crystal	space group	case	method	density of states within about 0.4 eV of the Fermi level [states/eV per atom]	energy relative to the unstrained cell [meV/atom]	mean in-plane stress, positive in tension [GPa]
Au5Pd3Sn8	P-3m1	+1.5% biaxial strain in the (0001) plane, other dimensions held	r²SCAN	0.379	6.228	2.948